DFT results

Compound  Symmetry  System  Method  Volume [Å³ per atom]
GaIn3Mg4  P4/mmm, No. 123  -  PBEsol+D3(BJ)  20.4
CdWN2  P63/mmc  -  HSE06 hybrid DFT  11.1
Al3Cu3MoNb  Pmm2, No. 25  -  PET-OMAD-S (machine-learned potential)  14.1
Hf2O8TiV  Pmm2, No. 25  -  r2SCAN meta-GGA  12.5
Co4CuPd3  Immm, No. 71  -  MACE-MPA-0 (machine-learned potential)  13.0
BGa2N2Sb  P3m1, No. 156  -  r2SCAN+rVV10  14.0
N8Pb3Si3  P-6, No. 174  biaxial ε∥ = +1.6%, (0001) plane  DFT (PBEsol)  14.1
Ba5As2OSe  P4/mmm  -  HSE06 hybrid DFT  34.5